Computed values

We ran DFT (PBEsol) on NaLi3PtO4 (space group Cm) and found that its volume is 11.3 Å³/atom.

When a Cd-for-Nb substitution (CdNb) in L12 NbRu3 (site fraction 1/8) is calculated with DFT (r2SCAN), the lattice constant a is 3.876 Å, the mean distance from the doped site to its 12 nearest neighbours is 2.762 Å and the change in volume per atom is 0.317 %.

We ran hybrid DFT (HSE06) on Br substituting for Pb (site 2 of 2) in Pb3O4 (space group Pbam) (1 in 12) and found that its calculated widest gap near the Fermi level is 0.737 eV, its calculated gap between filled and empty levels is 0.550 eV, its net spin moment of the cell is 1 μB and its largest spin moment on one atom is 0.207 μB. When undoped Pb3O4 (red lead, P42/mbc) is measured, the band gap is 2.14 eV.

We ran hybrid DFT (HSE06) on Ca6Al2O (space group C2/m) and found that its density of states within about 0.4 eV of the Fermi level is 0.541 states/eV per atom.

When a slab cut parallel to the (0001) plane of Co2Se3 (≈10 Å thick, Co → Fe substitution at the outermost Co sites) is calculated with rVV10 (remark: doubtful: the cells may differ in a second way, such as a distortion that only some of them made, so their differences needn't come from the stated change), the work function is 5.21 eV.

When Hf2Sn2S5Se3 (space group Pm) is calculated with GW (G0W0@PBEsol), the calculated widest gap near the Fermi level is 1.265 eV and the calculated gap between filled and empty levels is 1.265 eV.

We ran r²SCAN+D3(BJ)-ATM on a S-for-Se substitution (SSe) (site 4 of 6) in Cu3GaAl2Se6 (space group C2) (site fraction 1/12) and found that its calculated widest gap near the Fermi level is 1.235 eV and its calculated gap between filled and empty levels is 1.235 eV.

When a neutral O vacancy (VO) (site 2 of 3) in NiTl2PbO6 (space group C2) (30-atom host supercell) is calculated with DFT (PBEsol) (remark: doubtful: the cell isn't fully relaxed), the density of states within about 0.4 eV of the Fermi level is 0.297 states/eV per atom, the spin polarisation near the Fermi level is -9.59 %, the net spin moment of the cell is 2.048 μB and the largest spin moment on one atom is 1.372 μB.

When the (101) face of Ti3FeIr2 (space group P4/mmm) (slab thickness = 14.0 Å) is calculated with DFT (PBEsol), the work function is 3.79 eV.

We ran DFT (PBEsol) on Ni8Sn2Sb (space group Immm) and found that its lowest optical phonon at the zone centre (negative if imaginary) is 103.4 cm⁻¹.

We ran PBEsol+DMFT on a Pt-for-Co substitution (PtCo) (next to 9 Co and 3 Mo) in MoCo5 (space group P-62m) (site fraction 1/30) and found that its largest lasting moment of a d shell in the paramagnet is 0.465 μB and its largest instantaneous moment of a d shell is 1.781 μB.

We ran DFT (r2SCAN) on the (100) surface of RbLiCl2 (space group Cmcm) (10.2 Å film) and found that its electron affinity is 1.12 eV.